Simulation summary

| Formula | Symmetry | System | Method | Surface energy [J/m²] |
|---|---|---|---|---|
| Ni2Ge3O8 | C2/m | (110) surface, 14.6 Å film | DFT-PBEsol | 1.22 |